DFT-r2SCAN gives diffusion of the Si vacancy along the coincidence interface of C54 TiSi2(001) with Si-terminated 3C-SiC(111) (matched at 3:7 surface cells, rotated by 10.7°, SiC strained by 1.6% and 1%, with a the shortest axis and c the longest) (remark: this method missed its lab check; an idealized interface; may depend on the cell's width) a defect segregation energy, E_seg, from the TiSi₂ bulk to the boundary (negative for attraction) of -1.96 eV.